Calculated properties

Formula & Symmetry & Theory & Remark & Energy relative to the composition-weighted average of KMg4Bi3 and KZn4Bi3 in their R-3m forms [meV atom⁻¹] \\
\hline
K-Mg-Zn-Bi compound KMg3ZnBi3 & R3m & DFT (PBEsol) & doubtful: the cell and its end members may not have kept one structure & 13.04 \\
K-Mg-Zn-Bi compound KMgZn3Bi3 & R3m & r2SCAN meta-GGA & doubtful: the cell and its end members may not have kept one structure & -11.19 \\